First-principles data

## amorphous In-Ga oxide (In:Ga = 1:2), O atom (bonded to 3 Ga; 2.61 Å from the defect) at interstitial H (charge +1; as a hydroxyl; nearest metals Ga at 2.5 Å, Ga at 2.7 Å, Ga at 2.7 Å, In at 2.7 Å and Ga at 3.3 Å)
r2SCAN results
remark: not checked against measurements; a learned potential made the glass; without the cell's charged background, about 0.2 eV higher per unit of positive charge; with the core hole its sign may differ
initial-state O 1s binding-energy shift (relative to its element's mean in the defect-free film): -0.36 eV
initial-state O 1s binding-energy shift (relative to the same atom without the defect): 0.10 eV

## Ga-Zn-O in the amorphous phase (Ga:Zn at. ratio 1:5), O atom (bonded to 1 Ga and 2 Zn; 3.23 Å from the defect) at interstitial H (charge -1; as H on metal; nearest metals Zn at 1.7 Å, Zn at 1.7 Å, Zn at 2.2 Å, Zn at 2.8 Å and Zn at 3.4 Å)
r2SCAN results
remark: not checked against measurements; a learned potential made the glass; usually not the lowest form at this charge; without the cell's charged background, about 0.2 eV higher per unit of positive charge; with the core hole its sign may differ
initial-state O 1s binding-energy shift (relative to its element's mean in the defect-free film): -0.32 eV
initial-state O 1s binding-energy shift (relative to the same atom without the defect): 0.01 eV